{"compound": "Li3La3Si4", "space_group": "Amm2, no. 38", "method": "MACE-MPA-0 (machine-learned potential)", "remark": "doubtful: the cell and its end members may not have kept one structure", "excess enthalpy over a mechanical mixture of P4/mbm La3Si2 and P4/mbm Li3Si2 [meV/atom]": 146.8}